Computed values

According to r2SCAN meta-GGA, AlN (aluminum nitride) (#186) (wurtzite structure, in hydrostatic tension) has a shortest Al–N bond length at peak stress among bonds present in the unstrained crystal of 2.13 Å and a max. Al-N interatomic distance at max. stress (zero-strain neighbor list) of 2.19 Å.